First-principles data

| compound | symmetry | theory | remark | magnetic moment per atom [μB per atom] |
|---|---|---|---|---|
| ordered Sr<sub>0.5</sub>Ca<sub>0.5</sub>AuAs | P-6m2 | r²SCAN+rVV10 | - | 0.0 |
| CeVO4 | C2/m | r2SCAN | the magnetic order is undecided | 0.2 |
| Ti<sub>3</sub>RuC | P4/mmm | r2SCAN | - | 0.0 |
| Fe<sub>2</sub>Ga<sub>2</sub>Te<sub>5</sub> | P4 | r²SCAN+rVV10 | - | 0.0 |
| BiMoO4 | Cmc21 | r²SCAN+rVV10 | - | 0.0 |
| BaGe<sub>2</sub> | P4<sub>3</sub>32 | r2SCAN | - | 0.0 |
| MnAl | P42/mmc | r2SCAN | - | 1.5 |
| Sc<sub>3</sub>GaO<sub>4</sub> | R3 | r2SCAN | - | 0.0 |
| MgSc<sub>2</sub>S<sub>4</sub> | Cm | r2SCAN | - | 0.0 |
| Ir<sub>2</sub>MoO<sub>7</sub> | Cmc2<sub>1</sub> | r²SCAN+rVV10 | the magnetic order is undecided | 0.0 |
| Mg2WSe4 | Cm | r²SCAN+rVV10 | - | 0.0 |
| AlPO4 | P-6 | r2SCAN | - | 0.0 |
| YZn<sub>3</sub>GaBi<sub>4</sub> | P-3 | r²SCAN+rVV10 | - | 0.0 |
| Ti3Mn2C | R32 | r2SCAN | - | 0.0 |
| NdFeO<sub>3</sub> perovskite | - | r2SCAN | 4f moments left out | 0.0 |
| Ag<sub>3</sub>VO<sub>4</sub> | P2<sub>1</sub>2<sub>1</sub>2<sub>1</sub> | r2SCAN | - | 0.0 |